First-principles data

IrNi$_{3}$ (space group No. 221) by r2SCAN → calculated band gap including spin-orbit coupling 0.00 eV
La2Ir4As3P (space group P-4m2) by r2SCAN → calculated band gap including spin-orbit coupling 0.00 eV
AgRhBaSb$_{2}$ (space group No. 129) by HSE06 → calculated band gap including spin-orbit coupling 0.00 eV
Zn$_{5}$Au$_{4}$Ag$_{2}$ (space group No. 12) by r2SCAN → calculated band gap including spin-orbit coupling 0.00 eV